When ZnIrCl6 [R-3] is calculated with vdW-DF-C09, the near-Fermi-level density of states (DOS, window half-width ≈ 0.2 eV) is 0.658 states/eV per atom.

When MgPbBi2 [P4/mmm] is calculated with DFT-HSE06, the near-Fermi-level density of states (DOS, window half-width ≈ 0.2 eV) is 0.410 states/eV per atom and the average v$_{F}$ is 9.835 10⁵ m/s.

We ran DFT-r2SCAN on HfO$_{6}$TaV$_{2}$ [R3] (5 GPa) and found that its near-Fermi-level density of states (DOS, window half-width ≈ 0.2 eV) is 0.332 states/eV per atom, its near-E$_{F}$ spin polarization is 98.65 % and its maximum atom-resolved spin moment is 2.374 Bohr magnetons.

When CuTiZr$_{2}$ [P4mm] (fixed TiMo$_{2}$Cu cell) is calculated with DFT-HSE06, the near-Fermi-level density of states (DOS, window half-width ≈ 0.2 eV) is 0.824 states/eV per atom and the average v$_{F}$ is 4.329 10⁵ m/s.

When GaMn$_{5}$ [Cmmm] ((001) biaxial strain, ε$_{∥}$ = +1%, ε$_{⊥}$ = 0) is calculated with DFT-PBEsol, the near-Fermi-level density of states (DOS, window half-width ≈ 0.2 eV) is 0.988 states/eV per atom, the near-E$_{F}$ spin polarization is 37.15 %, the maximum atom-resolved spin moment is 2.724 Bohr magnetons, the E(ε) − E(0) is 3.414 meV atom⁻¹ and the ⟨σ$_{∥}$⟩ (tension positive) is 4.809 GPa.

We ran r2SCAN-L on Li$_{4}$ScSn [F$\bar{4}$3m] and found that its near-Fermi-level density of states (DOS, window half-width ≈ 0.2 eV) is 0.863 states/eV per atom.

We ran DFT-PBEsol on PdRhTi$_{6}$ [Pm$\bar{3}$] (fixed V$_{6}$RhPd cell) (remark: doubtful: the average over energy may be far from the value at the Fermi level itself, and can even change the other way) and found that its near-Fermi-level density of states (DOS, window half-width ≈ 0.2 eV) is 1.196 states/eV per atom.

We ran WC on AuAgIn2 [P3m1] and found that its near-Fermi-level density of states (DOS, window half-width ≈ 0.2 eV) is 0.389 states/eV per atom and its average v$_{F}$ is 8.053 10⁵ m/s.

When AuBa$_{4}$Pt$_{2}$Zn [P$\bar{6}$m2] is calculated with DFT (LDA), the near-Fermi-level density of states (DOS, window half-width ≈ 0.2 eV) is 0.741 states/eV per atom.

When Fe6PtPdAg2 [P4mm] (on the lattice of Fe6PtPdNi2) is calculated with DFT-PBEsol, the near-Fermi-level density of states (DOS, window half-width ≈ 0.2 eV) is 0.910 states/eV per atom and the maximum atom-resolved spin moment is 2.787 Bohr magnetons.

We ran DFT (LDA) on Al$_{5}$IrTi$_{4}$ [P4/mmm] and found that its near-Fermi-level density of states (DOS, window half-width ≈ 0.2 eV) is 0.815 states/eV per atom.

When TiCo4Ge3 [I4/mmm] is calculated with DFT-PBEsol, the near-Fermi-level density of states (DOS, window half-width ≈ 0.2 eV) is 0.908 states/eV per atom, the near-E$_{F}$ spin polarization is -47.66 % and the maximum atom-resolved spin moment is 0.695 Bohr magnetons.

We ran optB86b-vdW on Pb$_{2}$Pd$_{2}$Sr [P4/nmm] and found that its near-Fermi-level density of states (DOS, window half-width ≈ 0.2 eV) is 0.561 states/eV per atom.

When Li$_{2}$PbSi [F$\bar{4}$3m] is calculated with rSCAN, the near-Fermi-level density of states (DOS, window half-width ≈ 0.2 eV) is 0.317 states/eV per atom and the average v$_{F}$ is 6.221 10⁵ m/s.

We ran WC on AsGaIn$_{4}$Sb$_{4}$ [R3m] and found that its near-Fermi-level density of states (DOS, window half-width ≈ 0.2 eV) is 0.073 states/eV per atom.

When HfInMg$_{2}$ [P4/mmm] is calculated with MS2, the near-Fermi-level density of states (DOS, window half-width ≈ 0.2 eV) is 0.442 states/eV per atom and the average v$_{F}$ is 5.192 10⁵ m/s.

When Au$_{3}$Ba$_{2}$GaIn$_{4}$ [P$\bar{4}$m2] ((100) biaxial strain, ε = -1%) is calculated with DFT-r2SCAN, the near-Fermi-level density of states (DOS, window half-width ≈ 0.2 eV) is 0.502 states/eV per atom and the ⟨σ$_{∥}$⟩ (tension positive) is -1.024 GPa.

We ran rVV10 on NiPtFe2N [No. 123] (under 10 GPa) and found that its near-Fermi-level density of states (DOS, window half-width ≈ 0.2 eV) is 0.821 states/eV per atom, its near-E$_{F}$ spin polarization is -61.12 %, its maximum atom-resolved spin moment is 2.422 Bohr magnetons, its MAE per atom (> 0 for easy axis) is 0.292 meV atom⁻¹, its MAE density (easy axis if positive) is 4.213 MJ/m³ and its orbital moment of the most magnetic element is 0.041 Bohr magnetons.

When Se$_{3}$Ta$_{2}$ [P2$_{1}$/m] ((100) biaxial strain, ε = +1.5%) is calculated with AM05, the near-Fermi-level density of states (DOS, window half-width ≈ 0.2 eV) is 0.458 states/eV per atom.

We ran DFT-PBEsol on RbIn2TiCl6 [R3] and found that its near-Fermi-level density of states (DOS, window half-width ≈ 0.2 eV) is 0.668 states/eV per atom, its near-E$_{F}$ spin polarization is 100 % and its maximum atom-resolved spin moment is 0.872 Bohr magnetons.

We ran DFT (LDA) on B$_{4}$Mn [Immm] ((100) biaxial strain, ε = +2.4%) and found that its near-Fermi-level density of states (DOS, window half-width ≈ 0.2 eV) is 0.249 states/eV per atom, its near-E$_{F}$ spin polarization is 16.60 % and its maximum atom-resolved spin moment is 0.440 Bohr magnetons.

When InTe [Fm-3m] (+2.4% uniaxial strain along [111]) is calculated with DFT-HSE06, the near-Fermi-level density of states (DOS, window half-width ≈ 0.2 eV) is 0.441 states/eV per atom and the average v$_{F}$ is 10.35 10⁵ m/s.

When AuMgSb [P6$_{3}$/mmc] is calculated with DFT-PBEsol, the near-Fermi-level density of states (DOS, window half-width ≈ 0.2 eV) is 0.321 states/eV per atom.

We ran DFT-PBEsol on IrPt4Ag3 [P3m1] (+1% biaxial strain in the (0001) plane) and found that its near-Fermi-level density of states (DOS, window half-width ≈ 0.2 eV) is 1.277 states/eV per atom, its near-E$_{F}$ spin polarization is 0.91 %, its E(ε) − E(0) is 3.539 meV atom⁻¹ and its ⟨σ$_{∥}$⟩ (tension positive) is 3.499 GPa.